## Ge, substitutional S next to substitutional Al, at the measured lattice, charge 0, spin 1/2, about C3v symmetry, nucleus: Ge with 4 Ge at 2.45 Å, 6.1 Å from the atom with the most spin, mean of 6 alike
r2SCAN on HSE06 geometries results
remark: the cell is far too small for this state; sensitive to the k-mesh
site spin magnetisation (Voronoi-cell integration): 0.013 electrons

## monoclinic HfO2 (space group P21/c), In on Hf's site next to Y on Hf's site, charge -1, spin 1/2, about C1 symmetry, nucleus: Hf with 7 O at 2.03 to 2.24 Å, 2.13 Å from the atom with the most spin
r2SCAN on HSE06 geometries results
remark: this charge is never the stable one
site spin magnetisation (Voronoi-cell integration): -0.011 electrons

## OZn, Zn-site Mo, charge +3, spin 1/2, about Cs symmetry, nucleus: Mo with 5 O at 1.79 to 2.16 Å, part of the defect and with the most spin
DD-PBE0 on HSE06 geometries results
site spin magnetisation (Voronoi-cell integration): 0.789 electrons

## baddeleyite (O2Zr), Zr-site Au, charge 0, spin 1/2, about C1 symmetry, nucleus: Au with 4 O at 1.94 to 2.01 Å, part of the defect, 3.03 Å from the atom with the most spin
PBEsol on HSE06 geometries results
remark: this charge is never the stable one
site spin magnetisation (Voronoi-cell integration): 0.019 electrons

## 4H-CSi, C self-interstitial next to Si-site Mg, 4H polytype, charge -1, spin 1/2, on the quasi-cubic site of Si, about Cs symmetry, nucleus: Si with 4 C at 1.78 to 1.87 Å, 1.78 Å from the atom with the most spin, mean of 2 alike
PBEsol on HSE06 geometries results
site spin magnetisation (Voronoi-cell integration): 0.049 electrons

## hexagonal La2O3, O monovacancy next to La-site Ge, charge 0, spin 1/2, on the O site with 4 La at a mean 2.39 Å, about Cs symmetry, nucleus: La with 6 O at 2.32 to 2.84 Å, 3.91 Å from the atom with the most spin
PBEsol on HSE06 geometries results
remark: this charge is never the stable one
site spin magnetisation (Voronoi-cell integration): 0.086 electrons

## beta-Ga2O3, Ga-site Li next to O-site Cl, charge +1, spin 1, on the Ga site with 4 O at a mean 1.84 Å and the O site with 3 Ga at a mean 1.91 Å, about Cs symmetry, nucleus: Ga with 4 O at 1.82 to 1.89 Å, 1.89 Å from the atom with the most spin, mean of 2 alike
hybrid DFT (HSE06) results
site spin magnetisation (Voronoi-cell integration): -0.005 electrons
site-projected net spin of s character (PAW sphere): -0.004 electrons
local p-channel spin population (PAW-sphere projection): -0.009 electrons
d-projected spin magnetization within the atom's PAW sphere: 0.005 electrons

## Si, substitutional Te next to substitutional Au, charge +1, spin 1, about C3v symmetry, nucleus: Si with 4 Si at 2.32 to 2.36 Å, 3.69 Å from the atom with the most spin, mean of 3 alike
r2SCAN on HSE06 geometries results
remark: the ground state is unsure
site spin magnetisation (Voronoi-cell integration): 0.007 electrons

## beta-N4Si3, Si-site Cd, charge -1, spin 1/2, about Cs symmetry, nucleus: Si with 4 N at 1.73 to 1.74 Å, 3.3 Å from the atom with the most spin, mean of 2 alike
r2SCAN on HSE06 geometries results
site spin magnetisation (Voronoi-cell integration): -0.001 electrons

## HfZrO4 (space group Pc), F on O's site next to W on Hf's site, polar orthorhombic phase, Hf and Zr in alternate (001) planes, charge +1, spin 1, on the O site with 2 Hf and 1 Zr at a mean 2.11 Å, about C1 symmetry, nucleus: F with 1 W at 2.14 Å, 1 Hf at 2.29 Å and 1 Zr at 2.31 Å, part of the defect, 2.14 Å from the atom with the most spin
r2SCAN on HSE06 geometries results
site spin magnetisation (Voronoi-cell integration): 0.056 electrons

## zinc-blende GaP (space group F-43m), Ga on P's site, charge -1, spin 1/2, about Cs symmetry, nucleus: Ga with 1 Ga at 2.36 Å and 3 P at 2.36 to 2.40 Å, 2.36 Å from the atom with the most spin, mean of 2 alike
hybrid DFT (HSE06) results
site spin magnetisation (Voronoi-cell integration): 0.033 electrons
site-projected net spin of s character (PAW sphere): 0.005 electrons
local p-channel spin population (PAW-sphere projection): 0.019 electrons
d-projected spin magnetization within the atom's PAW sphere: 0.007 electrons

## cubic diamond (C), substitutional Si next to substitutional N, charge 0, spin 1/2, about Cs symmetry, nucleus: C with 3 C at 1.48 to 1.49 Å, with the most spin
r2SCAN on HSE06 geometries results
site spin magnetisation (Voronoi-cell integration): 0.584 electrons

## theta-Al2O3, Al-site Hf next to Al-site Ga, charge 0, spin 1/2, on the Al site with 4 O at a mean 1.77 Å and the Al site with 6 O at a mean 1.93 Å, about C1 symmetry, nucleus: Hf with 6 O at 2.02 to 2.25 Å, part of the defect and with the most spin
DD-PBE0 on HSE06 geometries results
remark: this charge is never the stable one
site spin magnetisation (Voronoi-cell integration): 0.332 electrons

## zinc-blende GeSi (space group F-43m), Si-site Ta, an ordered alloy, charge 0, spin 1/2, about D2d symmetry, nucleus: Si with 4 Ge at 2.40 Å, 3.95 Å from the atom with the most spin, mean of 4 alike
r2SCAN on HSE06 geometries results
site spin magnetisation (Voronoi-cell integration): -0.001 electrons

## zircon-type HfO4Si, Hf-site Mn, charge -2, spin 5/2, about D2d symmetry, nucleus: Mn with 8 O at 2.17 to 2.42 Å, part of the defect and with the most spin
DD-PBE0 on HSE06 geometries results
site spin magnetisation (Voronoi-cell integration): 4.697 electrons

## InP, In monovacancy next to P-site S, charge 0, spin 1, about Cs symmetry, nucleus: P with 4 In at 2.56 to 2.57 Å, 4.07 Å from the atom with the most spin, mean of 2 alike
DD-PBE0 on HSE06 geometries results
remark: the ground state is unsure
site spin magnetisation (Voronoi-cell integration): 0.046 electrons

## rutile O2Sn (space group P42/mnm), Sn-site Y, charge 0, spin 1/2, about Cs symmetry, nucleus: Sn with 6 O at 2.06 to 2.08 Å, 4.74 Å from the atom with the most spin, mean of 2 alike
r2SCAN on HSE06 geometries results
site spin magnetisation (Voronoi-cell integration): -0.001 electrons

## wurtzite GaN (space group P63mc), Be on Ga's site next to In on Ga's site, charge 0, spin 1/2, about C1 symmetry, nucleus: In with 4 N at 2.10 to 2.12 Å, part of the defect, 3.82 Å from the atom with the most spin
hybrid DFT (HSE06) results
site spin magnetisation (Voronoi-cell integration): 0.000 electrons

## low quartz (O2Si), O monovacancy next to O-site S, charge +1, spin 1/2, about C1 symmetry, nucleus: Si with 3 O at 1.61 to 1.62 Å and 1 S at 2.10 Å, 3.45 Å from the atom with the most spin
r2SCAN on HSE06 geometries results
remark: this charge is never the stable one
site spin magnetisation (Voronoi-cell integration): 0.018 electrons

## AsGa, Ga monovacancy next to Ga-site Sn, charge 0, spin 1, about Cs symmetry, nucleus: Sn with 4 As at 2.58 to 2.61 Å, part of the defect, 5.93 Å from the atom with the most spin
r2SCAN on HSE06 geometries results
remark: probably depends on the cell's size
site spin magnetisation (Voronoi-cell integration): 0.009 electrons